First-principles data

At the SCAN level, a neutral Al-on-Ag antisite defect in BaAgAlGe2 (I-4m2) (periodic cell with 25 atoms) shows a density of states within about 0.4 eV of the Fermi energy of 0.366 states/eV per atom. According to PET-OMat-S (machine-learned potential), ScVFe2(110) surface (P4/mmm) (t_film = 8.2 Å) has a surface energy γ of 1.89 J m-2. According to HSE, Ca2Hf3O8(100) surface (C2/m) (t_film = 15.7 Å) has a calculated band gap E_g of 4.47 eV. According to r²SCAN, ordered In2S1.5Se1.5(100) surface (C2) (t_film = 14.7 Å) has a surface energy γ of 0.39 J m-2. According to HSE, ordered Mg0.2Zn0.8Rh (P4/mmm) has a calculated band gap E_g of 0.00 eV. According to r²SCAN, SrCaAg2F8 (I422) has a density of states within about 0.4 eV of the Fermi energy of 0.448 states/eV per atom and a mixing enthalpy with respect to I4/mcm CaAgF4 and I4/mcm SrAgF4 of 2.845 meV atom⁻¹. According to r²SCAN+rVV10, Co substituting for S (site 3 of 8) in AsS2 (P21) (1 in 16) has a net spin magnetization integrated over the cell of 1 μ_B and a maximum local spin moment of 1.307 μ_B. According to r²SCAN, the (010) surface of Sr3Al2Si2 (Immm) (7.1 Å film) has a surface energy γ of 0.94 J m-2.